Formula	System	Theory	Remark	Result
bare Ru(0001)	C atom (in C8H10O2Ru; bonded to 3 H and C; one of 2 alike) of the adsorbed product of the step Ru(dmbd)(CO)3 → Ru(dmbd)(CO)2* + CO* (dmbd = 2,3-dimethylbutadiene), coverage 0.99 per nm²	r²SCAN+rVV10	the product may have lower forms	r(C-H) 1.09 angstrom; C–C bond length 1.50 angstrom; vertical offset Δz from the highest non-H atom of the pre-adsorption surface 4.8 angstrom
bare W(110) surface	C atom (in C4H10AlO; bonded to 3 H and Al) of reacted AlMe2(OiPr) (split into C4H10AlO (on W) and CH3 (on W)), areal coverage of 0.88 per square nanometer	r²SCAN+rVV10	other products may be lower	r(C-H) 1.09 angstrom; r(C-Al) 1.96 angstrom; vertical offset Δz from the highest non-H atom of the pre-adsorption surface 4.1 angstrom